Computed values

According to SevenNet-l3i5 (machine-learned potential), orthorhombic AuV5 (Cmmm) has a B0 of 174 GPa. At the HLE17 level, monoclinic Zn2CdSTeSe (C2) shows a directional harmonic mean hole mass ⟨1/mh*⟩⁻¹ of 0.407 m₀. According to PBEsol, CsKNaLiTe2 (Pmm2) has an average high-frequency dielectric constant of 4.529 and a polarization-averaged long-wavelength refractive index of 2.128. At the vdW-DF level, monoclinic Cu2InLaO4 (P2/m) (remark: doubtful: it includes the strain energy of another functional's geometry) shows a formation energy referenced to the R-3m phases of LaCuO2 and InCuO2 of 63.84 meV per atom. At the HSE06 level, orthorhombic TiTaN2 (Pmc21) (remark: doubtful: it includes the strain energy of another functional's geometry) shows a ΔHf of -1.08 eV/atom. According to LAK, LiIn2AsS2 (I-4m2) (remark: doubtful: it includes the strain energy of another functional's geometry) has a ΔHf of -0.95 eV/atom. At the MS0 level, rhombohedral InNaLi2Cl6 (R3) shows a calculated direct band gap of 4.508 eV. At the PBEsol+DMFT level, cubic ZnPtVLi (F-43m) shows a long-time d-shell moment in the paramagnet (maximum over sites) of 0.220 μ_B, a largest instantaneous d-electron local moment of 2.105 μ_B and a quasiparticle mass renormalization of 1.310. At the N12 level, tetragonal HgAg2SiO4 (I-42m) shows a ΔHf of -1.10 eV/atom. According to r2SCAN, orthorhombic VTi2Si2Ge (Cmmm) has an electronic DOS in a window of about ±0.2 eV centered on the Fermi energy of 0.565 states/eV per atom, a direction-averaged Drude plasma frequency of 4.279 eV and a product of resistivity and electron mean free path, averaged over directions of 12.56 10⁻¹⁶ Ω m². According to PBEsol, cubic Nb2WZr (Fm-3m) has a C44 of 30.96 GPa, a direction-averaged Drude plasma frequency of 8.059 eV, a product of resistivity and electron mean free path, averaged over directions of 4.497 10⁻¹⁶ Ω m², a Poisson's ratio (Hill) of 0.397, a longitudinal wave velocity of the polycrystalline aggregate of 4.686 km s⁻¹ and a polycrystalline shear wave velocity of 1.937 km s⁻¹. At the DD-PBE0 level, monoclinic ordered LiAl0.5Ga0.5I4 (C2) shows a calculated direct band gap of 4.881 eV. At the HSE06 level, Bi2O2Se (I4/mmm) (+1.5% shear strain between [001] and [110]) shows a mean nearest-neighbour (NN) spacing of 2.485 Å, a minimum distance from Se to its nearest neighbors of 3.234 Å and a distance from Se to its farthest first-shell neighbor of 3.876 Å. At the HISS level, monoclinic Cu3Ag2Pt (P2/m) shows a calculated Eg of 0.00 eV. According to PET-OMat-S (machine-learned potential), orthorhombic Al3PAs2 (Cmc21) has a B0 of 71 GPa. According to PET-OMat-S (machine-learned potential), orthorhombic Cu2SiTe3 (Imm2) has an average lattice thermal conductivity at 300 K of 6.237 W/(m·K) and an average lattice thermal conductivity of the isotopically pure crystal at 300 K of 6.358 W/(m·K).